We ran DFT (r2SCAN) on monoclinic Ca₁₆RhSi₇O₃₂ (#8) and found that its ρ_calc is 3.11 g/cm³ and its atomisation energy per atom is 6.05 eV atom⁻¹.